First-principles data

Task: estimate the vdW-DF-cx result for a SnIn₂Rh₂(100) slab (space group P4/mbm, tetragonal) (thickness t = 7.1 Å).
Answer: density of states within about 0.2 eV of the Fermi level 0.674 states/eV per atom

Q: What does MS0 give for an IrGe(110) slab (space group Pnma, orthorhombic) (thickness t = 9.0 Å)?
A: The density of states within about 0.2 eV of the Fermi level is 0.484 states/eV per atom.

Task: estimate the PBEsol result for a MnMo₂V₆(001) slab (space group C2/m, monoclinic) (thickness t = 18.9 Å).
Answer: density of states within about 0.2 eV of the Fermi level 1.030 states/eV per atom

Task: estimate the HSE06 result for NiRu₂ (space group Cmcm, orthorhombic).
Answer: density of states within about 0.2 eV of the Fermi level 0.841 states/eV per atom

Task: estimate the PBEsol result for a Zn₃Au₂Nb(101) slab (space group P4/mmm, tetragonal) (thickness t = 5.5 Å).
Answer: density of states within about 0.2 eV of the Fermi level 0.590 states/eV per atom

Q: What does SOGGA give for an ordered TiTa₀.₅Nb₁.₅(010) slab (space group P-1, triclinic) (thickness t = 16.0 Å)?
A: The density of states within about 0.2 eV of the Fermi level is 1.464 states/eV per atom.

Task: estimate the r²SCAN result for a Sb₅Se₅S₂(100) slab (space group C2/m, monoclinic) (thickness t = 19.7 Å).
Answer: density of states within about 0.2 eV of the Fermi level 0.302 states/eV per atom

Task: estimate the N12 result for ZnMgSr (space group P4/nmm, tetragonal).
Answer: density of states within about 0.2 eV of the Fermi level 0.686 states/eV per atom